Simulation summary

| crystal | space group | system | functional | remark | result | lab value |
|---|---|---|---|---|---|---|
| WSSe | - | nanosheet, under an in-plane biaxial strain of +0.8% | PBE | doubtful | EA 3.49 eV | - |
| Al₃In₃Sb₃PAs₂ | Cm, monoclinic | - | PBE | - | volume 29.2 Å3/atom | - |
| SnGeSi10 | Cm | +2.4% biaxial strain in the (001) plane | SevenNet-0 (machine-learned potential) | - | volume 22.2 Å3/atom | - |
| SnZrHfS₆ | P3m1, trigonal | under biaxial strain of -1% in the (0001) plane | LDA | - | average electron effective mass 0.46 m₀ | - |
| AlSb | I4̄m2, tetragonal | - | WC | - | density of states within about 0.2 eV of the Fermi energy 0.388 states/eV per atom; average v_F 11.59 10⁵ m/s | - |
| Al8P7As | Pmm2 | +2% uniaxial strain along [010], other dimensions held | PBE | doubtful | average electron effective mass 0.34 m₀ | - |
| Zn₄Pd₂AuPt | Pmmm, orthorhombic | - | PET-OMat-S (machine-learned potential) | - | bulk elastic modulus 141 GPa | - |
| Ba₂LiNaAs₂ | P6̄2m, hexagonal | under biaxial strain of +3% in the (101̄0) plane | BLYP | - | average electron effective mass 0.19 m₀ | - |
| PbTlI₃ | Pm3̄m, cubic | - | r²SCAN | - | crystallographic density D_x 5.301 g/cm^3; mean nearest-neighbour distance 3.403 Å; length of lattice vector a 6.285 Å; average of the 12 shortest interatomic distances from the Tl site 4.444 Å | PbTlI3 (perovskite-like): density 6.6 g/cm³ |
| GeSb2SeTe3 | Imm2 | - | rVV10 | - | calculated bandgap energy 0.00 eV | - |
| GaInN₂ | P4̄m2, tetragonal | under biaxial strain of -0.5% in the (001) plane | PBEsol | - | lattice strain perpendicular to the (001) planes 0.589 % | - |
| SnSi₄C₅ | I4̄m2, tetragonal | - | PBEsol | without LO-TO splitting | maximum zone-center phonon frequency (no LO-TO splitting) 874 cm^-1 | - |
| SrAu2 | P6/mmm | -1% biaxial strain in the (0001) plane | r²SCAN | without LO-TO splitting | maximum zone-center phonon frequency (no LO-TO splitting) 130 cm^-1 | - |
| Ga2AlPAs2 | Imm2 | - | LDA | - | E_f -0.40 eV atom⁻¹ | - |
| TiIrCoNi | Pmmm | - | LDA | - | calculated bandgap energy 0.00 eV | - |
| CuAsBr4 | C2/m | at 1.5 GPa | HSE06+D3(BJ) | - | calculated bandgap energy 1.47 eV | - |
| Mn₂MgSe₄ | Fd3̄m, cubic | - | SevenNet-0 (machine-learned potential) | - | longitudinal acoustic velocity (polycrystalline average) 3.921 km s⁻¹; transverse acoustic velocity v_T in polycrystalline form 1.820 km s⁻¹; Debye characteristic temperature from elastic data 214.4 K | - |
| cubic perovskite SrCsBr₃ | - | - | HSE06@PBE | - | calculated minimum direct band gap 5.611 eV | - |
| In₂B₂N₃As | P6̄m2, hexagonal | - | LDA | - | volume 12.9 Å3/atom | - |
| Zn₂Ca₃O₅ | R3̄m, rhombohedral | - | MACE-MPA-0 (machine-learned potential) | - | volume 12.4 Å3/atom | - |
| Al₂GaSb₃ | I4̄m2, tetragonal | - | LDA | - | bulk elastic modulus 56 GPa | - |
| Al₅NP₄ | Imm2, orthorhombic | uniaxial [010] strain of -0.8% | GFN1-xTB (tight binding) | - | energy difference ΔE with respect to the unstrained lattice 0.422 meV/atom; σ (uniaxial, tension positive) -0.859 GPa | - |
| In₄PAs₂Sb | Amm2, orthorhombic | uniaxial [010] strain of -1.6% | MACE-MPA-0 (machine-learned potential) | - | energy difference ΔE with respect to the unstrained lattice 1.306 meV/atom; σ (uniaxial, tension positive) -0.871 GPa | - |
| CaTiO2S | P4/mmm | - | MACE-MPA-0 (machine-learned potential) | - | elastic stiffness constant C44 44.35 GPa; Poisson's ratio (Voigt–Reuss–Hill average) 0.258; longitudinal acoustic velocity (polycrystalline average) 8.053 km s⁻¹; transverse acoustic velocity v_T in polycrystalline form 4.597 km s⁻¹; Debye characteristic temperature from elastic data 619.1 K | - |
| ScRuBi₂O₆ | P4/mmm, tetragonal | - | PBEsol | - | crystallographic density D_x 8.715 g/cm^3; mean nearest-neighbour distance 2.123 Å; length of lattice vector a 5.641 Å; lattice constant c 3.952 Å; average of the 6 shortest interatomic distances from the Sc site 2.026 Å | - |
| NbCrTe₄ | - | nanosheet, under an in-plane biaxial strain of +4% | PBEsol | - | total magnetic moment per atom 0.43 μB per atom | - |
| Ca3FeAl2Si3 | P63/mmc | - | PBE | - | E_f -0.30 eV atom⁻¹ | - |
| Rb2SBr3I3 | R3m | - | PBEsol | - | hole effective mass (harmonic mean over directions) 0.812 m₀ | - |
| TiZrPb₂O₆ | Pmm2, orthorhombic | uniaxial [001] strain of +2% | LDA | - | calculated bandgap energy 2.29 eV | - |
| CdLi₆O₄ | P4₂/nmc, tetragonal | - | MACE-MPA-0 (machine-learned potential) | - | bulk elastic modulus 81 GPa | - |
| YScSi2O7 | C2 | +1% biaxial strain in the (001) plane | SCAN | - | calculated bandgap energy 5.14 eV | - |
| MoHfN₂ | P6̄m2, hexagonal | under biaxial strain of +1% in the (0001) plane | BLYP | - | density of states within about 0.2 eV of the Fermi energy 0.667 states/eV per atom | - |